DFT results

Task: estimate the transition-state theory on CCSD(T)//PBE0-D3(BJ) result for the gas-phase reaction TiCp(OMe)3 + NH3 → TiCp(NH2)(OMe)2 + MeOH (remark: not checked against measurements; the barrier from the reactants' complex may be much higher).
Answer: base-10 logarithm of the per-molecule reaction rate in s⁻¹ at 200 °C and p(co-reactant) = 100 Pa -6.0, base-10 logarithm of the per-molecule reaction rate in s⁻¹ at 300 °C and p(co-reactant) = 100 Pa -4.6 and base-10 logarithm of the per-molecule reaction rate in s⁻¹ at 400 °C and p(co-reactant) = 100 Pa -3.6

Task: estimate the r2SCAN+rVV10 result for a vacuum-separated Hf0.5Zr0.5O2 (011) slab containing 8 cation planes and constructed from the non-centrosymmetric orthorhombic structure (space group Pca2_1) (polar axis c, Hf and Zr in alternate planes, at -1.5% biaxial strain, with 1 × (OH⁻ added on the positive face and H⁺ added on the negative face) per 36 Å² cell) (remark: not checked against measurements; rough, as the bare film leaves this phase).
Answer: E_ads per charge pair put on the faces of the bare film by taking up H2O (negative if favourable) -1.172 eV

Q: What does r²SCAN give for V_O containing one H in amorphous In_1Ga_2Zn_1O_x (+1 charge state, H–In bond lengths 1.88 Å and 2.08 Å, shortest H···O distance 2.77 Å) (remark: a learned potential made the glass; this method's wavenumbers just missed their lab check)?
A: The maximum harmonic vibrational wavenumber of H is 1390 cm⁻¹ and the net atomic charge of H from Bader analysis is -0.46 e.

Task: estimate the HSE06 result for As on Si's site next to N on O's site in alpha-quartz SiO2 [P3221] (charge -1, spin 1/2, about C1 symmetry, nucleus: Si with 4 O at 1.60 to 1.63 Å, 3.08 Å from the atom with the most spin) (remark: this charge is never the stable one).
Answer: integrated spin magnetization in the atom's Voronoi volume 0.002 electrons, l = 0 projected spin population in the atom's PAW sphere -0.001 electrons, spin-up minus spin-down p occupation in the atom's PAW sphere -0.001 electrons and d contribution to the site's PAW-sphere spin magnetisation 0.002 electrons

Task: estimate the scalar-relativistic r2SCAN result for an isolated pair of neutral Zr and Rh atoms (lowest electronic state found, head-on collision, by centre-of-mass energy) (remark: not checked against measurements).
Answer: minimum interatomic separation R_min in a collision at 1000 eV 0.675 angstrom and minimum interatomic separation R_min in a collision at 3000 eV 0.478 angstrom

Task: estimate the LAK on r2SCAN geometries result for an O atom (bonded to 2 In and 1 Zn; 3.68 Å from the defect) at interstitial H (charge +1; as a hydroxyl; nearest metals Ga at 2.4 Å, In at 2.6 Å, In at 2.8 Å, Zn at 2.9 Å and Ga at 3.1 Å) in InGaZnO4 (amorphous, quench rate = 270 K/ps) (remark: such values missed their lab check; a learned potential made the glass).
Answer: ¹⁷O C_Q 4.89 MHz

Task: estimate the ωB97M-V/SMD//B3LYP-D4 result for Ge–H bond rupture by F⁻(aq) in the Ge model cluster GeH(GeH3)(OH)–H (extra explicit waters: 3, etchant: 1 M, mechanism: associative) (remark: this method missed its lab check; the change with temperature is unreliable; rough, as its top isn't a saddle; ωB97M-V's barriers for Ge and SiGe are far above those from measured etch rates).
Answer: ΔG‡ at 80 °C (maximum rise in G from the reactants or any prior minimum) 156.9 kJ/mol and lg(k/s⁻¹) per bond from Eyring theory at 80 °C and c(etchant) = 1 mol/L -10.3

Q: What does scalar-relativistic LDA give for a neutral Sn atom interacting with a neutral Tl atom in vacuum (collision: head-on, energy: CM frame, electronic state: lowest found) (remark: not checked against measurements; lacks spin-orbit coupling, which matters here)?
A: The minimum interatomic separation R_min in a collision at 1 eV is 2.085 angstrom, the minimum interatomic separation R_min in a collision at 3 eV is 1.973 angstrom, the minimum interatomic separation R_min in a collision at 10 eV is 1.777 angstrom, the minimum interatomic separation R_min in a collision at 30 eV is 1.549 angstrom and the minimum interatomic separation R_min in a collision at 100 eV is 1.279 angstrom.

Q: What does ωB97M-V//ωB97X-D3(BJ) give for the gas-phase dissociative electron attachment e⁻ + SiF(NMe2)3 → SiF(NMe2)2 + NMe2⁻ (remark: not checked against measurements)?
A: The reaction threshold energy from thermochemistry at 0 K is 3.96 eV.

Q: What does rev-vdW-DF2//r2SCAN+rVV10 give for the reaction [C4H8S]H* + RuO4 → [C4H8S]ORuO2(OH)* at a full inhibitor layer of butanethiol (bound by BuSH → C4H9S* + ½ H2; 5.7 per nm²) on Ru(0001) (clean surface) (simulation cell cross-section 1.57 nm²) (remark: not checked against measurements; the adsorbed precursor is ionized, so this holds only at about one per cell)?
A: The activation barrier from the adsorbed state is 1.28 eV.

Q: What does PBEsol on r2SCAN+rVV10 geometries give for the perovskite phase of CaGeO3 (stress-free Pnma crystal, a ≤ b ≤ c along the pseudocubic cell edges) (remark: this method missed its lab check)?
A: The ε∞,aa is 4.46, the optical dielectric constant along the b axis is 4.49 and the c-axis electronic dielectric constant is 4.49.

Task: estimate the r2SCAN-D4//ωB97X-D3(BJ) result for Mo(CO)(PF3) → Mo(CO) + PF3 (gas phase) (remark: not checked against measurements; a ground state's spin is unsure).
Answer: dissociation energy at 0 K 1.64 eV

Q: What does PBEsol on HSE06 geometries give for a zinc monovacancy neighboring a fluorine dopant on an oxygen site (V_{Zn}–F_{O}) in wurtzite zinc oxide [No. 186] (charge +1, spin 1, about Cs symmetry, nucleus: Zn with 4 O at 1.94 to 2.00 Å, 2.0 Å from the atom with the most spin, mean of 2 alike) (remark: the isotropic part lacks core polarization)?
A: The ⁶⁷Zn isotropic hyperfine interaction A_iso is -7.52 MHz and the axial hyperfine parameter b(⁶⁷Zn) (where A∥ = a + 2b) is -0.93 MHz.

Q: What does PBEsol + Kubo-Greenwood give for randomly placed Si atoms on Ni sites in Ni2Si [Pnma] (6.2 per 100 lattice sites, or 9% of the Ni sites, atoms at rest, averaged over directions) (remark: not checked against measurements)?
A: The residual resistivity ρ0 is 72.4 μΩ·cm and the residual resistivity per unit defect concentration is 12 μΩ cm per % of sites.

Task: estimate the HSE06 on r2SCAN geometries result for an In atom (bonded to 5 O; 3.78 Å from the defect) at interstitial H (charge +1; as a hydroxyl; nearest metals Zn at 2.3 Å, Zn at 2.5 Å, In at 2.5 Å, In at 2.7 Å and In at 2.9 Å) in amorphous In-Ga-Zn-O (In:Ga:Zn = 5:1:6) (remark: such values missed their lab check, which had only other elements; a learned potential made the glass).
Answer: ¹¹⁵In NMR quadrupolar coupling parameter C_Q -229 MHz

Q: What does HSE06-D3(BJ)//r2SCAN+rVV10 give for Hf(NO3)4 adsorbed on a full inhibitor layer of acetic acid (bound by AcOH + NH2* → C2H3O2* + NH3; 4.3 per nm²) on amorphous Si3N4 film surface with NH2 and NH site densities of 4.3 and 4.3 nm⁻², respectively (simulation cell cross-section 1.16 nm²) (remark: not checked against measurements; one patch of a glass that a learned potential made; the slab has a lower form)?
A: The molecular adsorption energy (negative if bound) is -1.16 eV.

Task: estimate the ωB97M-V//r2SCAN+rVV10 result for the reaction O-H* + SiMe3(NHSiMe3) → O-SiMe3* + SiMe3(NH2) (SiMe3(NHSiMe3) = hexamethyldisilazane) on amorphous HfO2 with 6.7 OH/nm² (simulation cell cross-section 1.19 nm²) (remark: not checked against measurements; one patch of a glass that a learned potential made).
Answer: ΔE, separated reactants → adsorbed products -1.67 eV, net reaction energy with reactants and products at infinite separation -0.64 eV and product desorption energy 1.03 eV

Q: What does RPBE on PBEsol geometries give for interstitial oxygen atom at the 1/2⟨110⟩ edge dislocation in aluminum [No. 225] (dislocation with b = 1/2⟨110⟩ lying along ⟨112⟩ in the (111) slip plane, defect–image distance 9.8 Å along the line) (remark: the same calculation in r2SCAN missed its lab check)?
A: The dislocation binding energy Eb (Eb > 0 means attraction) is 0.18 eV.

Q: What does ωB97M-V//ωB97X-D3(BJ) give for the gas-phase dissociative ionization e⁻ + HfI(NMe2)2 → Hf(NMe2)2 + I⁺ + 2 e⁻ (remark: not checked against measurements; includes a large, rough spin-orbit shift)?
A: The reaction threshold energy from thermochemistry at 0 K is 13.91 eV.

Q: What does PBEsol + Boltzmann transport with a constant mean free path give for C40 tantalum digermanide (r2SCAN-relaxed structure) (remark: the same calculation in r2SCAN missed its lab check)?
A: The ordinary Hall coefficient R0 at 295 K in a weak field parallel to a (negative for electron-like carriers) is 3.79 ×10⁻¹⁰ m³/C, the ordinary Hall resistivity per unit field ρH/B at 295 K for weak B along c (negative for electron-like conduction) is 4.18 ×10⁻¹⁰ m³/C and the ordinary ⟨RH⟩ (295 K, B → 0, orientation average) is 3.92 ×10⁻¹⁰ m³/C.

Task: estimate the a collision-limit estimate on CCSD(T)//PBE0-D3(BJ) result for the gas-phase reaction YCp2(NHtBu) → YCp2 + NHtBu (remark: not checked against measurements; the program warned about an electronic state).
Answer: log₁₀ of the upper-bound high-pressure-limit rate coefficient in s⁻¹ at 200 °C -23.2, log₁₀ of the upper-bound high-pressure-limit rate coefficient in s⁻¹ at 300 °C -15.6 and log₁₀ of the upper-bound high-pressure-limit rate coefficient in s⁻¹ at 400 °C -10.2

Task: estimate the r2SCAN+rVV10//rev-vdW-DF2 result for the reaction NH3* → NH2* + H* on Rh(111) precovered with 3.0 CH2CHCH2 per nm² (1.01 nm² cell) (remark: not checked against measurements; the slab's lower magnetic state isn't used).
Answer: reaction energy relative to isolated adsorbed species, without coadsorbate interactions -0.06 eV

Q: What does PBE0-D3(BJ)//ωB97X-D3(BJ) give for the gas-phase ion-pair formation e⁻ + InMeCl → InMe⁺ + Cl⁻ + e⁻ (remark: not checked against measurements)?
A: The reaction threshold energy from thermochemistry at 0 K is 6.61 eV.

Task: estimate the r2SCAN-D4//ωB97X-D3(BJ) result for the gas-phase ion-pair formation e⁻ + InMe2(StBu) → InMe2⁺ + StBu⁻ + e⁻ (remark: not checked against measurements).
Answer: reaction threshold energy from thermochemistry at 0 K 7.01 eV

Q: What does DD-r2SCAN give for Mg on Si's site in 4H-SiC [P63mc] (in its lowest form at each charge) (remark: not checked against measurements)?
A: The relaxation volume of the defect with charge -1, electron chemical potential at the VBM is 7.8 Å3, the relaxation volume for q = -1, EF at the CBM is 7.3 Å3, the dΔE_f/dε for (001) in-plane biaxial strain (positive in tension), q = -1, εF = 0 at the VBM is -166 meV/%, the strain derivative of the defect formation energy for uniaxial stress along [100] (tensile strain positive), charge state -1, EF at the VBM, minimum over defect orientations is -100 meV/% and the maximum strain derivative of the defect formation energy over orientations, uniaxial tension along [100], charge state -1, Fermi level at the VBM is -49 meV/%.

Q: What does transition-state theory on r2SCAN+rVV10 give for trimethylaluminium adsorbed on a full inhibitor layer of (dimethylamino)trimethylsilane (bound by SiMe3(NMe2) → SiC5H14N* + ½ H2; 2.0 per nm²), less one molecule per cell, on W(110) (clean surface) (at a gas pressure of 10 Pa, in a 1.48 nm² simulation cell) (remark: not checked against measurements; with estimated vibrations)?
A: The log10 θ_mol,eq (fractional, non-reactive) at 250 °C is 0.0.

Q: What does transition-state theory with Eckart tunneling on PW6B95-D3(BJ)//ωB97X-D3(BJ) give for the gas-phase silylation Ir(acac)(cod) + SiH4 → Ir(SiH3)(cod) + Hacac (Hacac: acetylacetone (enol), acac: acetylacetonate, cod: 1,5-cyclooctadiene) (remark: not checked against measurements; in ωB97M-V at 300 °C it's limited by the products' separation, so only an upper bound)?
A: The log₁₀[k∞(100 °C)/(cm³ molec⁻¹ s⁻¹)] is -27.9, the log₁₀[k∞(200 °C)/(cm³ molec⁻¹ s⁻¹)] is -23.2, the log₁₀[k∞(300 °C)/(cm³ molec⁻¹ s⁻¹)] is -20.6 and the log₁₀[k∞(400 °C)/(cm³ molec⁻¹ s⁻¹)] is -19.2.

Q: What does optB88-vdW//rev-vdW-DF2 give for the reaction C6H6* → cyclo[CCHCHCHCHCH]* + H* on Mo/N-terminated β-Mo2N(001) (remark: not checked against measurements)?
A: The reaction energy relative to isolated adsorbed species, without coadsorbate interactions is 0.56 eV.

Q: What does scalar-relativistic CCSD(T) give for a neutral Mn atom interacting with a neutral Rb atom in vacuum (lowest-lying state found, classical elastic scattering, repulsive part of the interaction, vs. relative kinetic energy) (remark: not checked against measurements; less sure, as one determinant describes the pair poorly)?
A: The elastic momentum-transfer cross section Qm at 100 eV is 3.94 Å², the elastic momentum-transfer cross section Qm at 300 eV is 2.41 Å², the elastic momentum-transfer cross section Qm at 1000 eV is 1.30 Å² and the elastic momentum-transfer cross section Qm at 3000 eV is 0.651 Å².

Q: What does r2SCAN on r2SCAN+rVV10 geometries give for yttrium replacing hafnium paired with a vacancy of oxygen at the 180-degree domain wall on (100) in polar orthorhombic (Pca21) HfO2 (with the tetragonal pattern reversed and the polar layers in register, charge +1, defect at (0, 0, 0) and (0.25, -0.25, -0.25) of the non-polar parent's cell, 3-fold O site, one defect per 51 Å² of wall) (remark: not checked against measurements; the defect changes its form as the wall passes; uncorrected for its images' field, which can attract the wall)?
A: The absolute energy difference between the two domains is 0.132 eV.

Q: What does RPBE//rev-vdW-DF2 give for Zr(cyclo[CCHCHCHCH])(CH3)2Cp adsorbed on Si-terminated ZrSi2(021) (axes c < a < b) (remark: the same calculation in rev-vdW-DF2 missed its lab check)?
A: The formation energy with Zr(s), CH4(g) and H2(g) as reference states is 12.96 eV.

Task: estimate the LAK on r2SCAN geometries result for an O atom (neighbours Zn at 1.99 Å (which has 4 O), Zn at 2.01 Å (5 O), In at 2.08 Å (6 O), Zn at 2.10 Å (5 O); H at 2.04 Å; 2.04 Å from the defect) at interstitial H (charge 0; as H on metal; nearest metals Zn at 1.7 Å, Zn at 1.9 Å, Zn at 2.7 Å, In at 3.0 Å and Zn at 3.1 Å) in amorphous In-Ga-Zn-O (In:Ga:Zn = 3:1:2) (remark: a learned potential made the glass; the structure isn't a minimum in HSE06; this form is never the stable one in HSE06).
Answer: Fermi contact coupling A_iso of ¹⁷O -81.0 MHz, smallest-magnitude principal value of the ¹⁷O hyperfine tensor -60.0 MHz, intermediate-magnitude ¹⁷O A-tensor principal component -61.0 MHz and largest-magnitude principal value of the ¹⁷O hyperfine tensor -121 MHz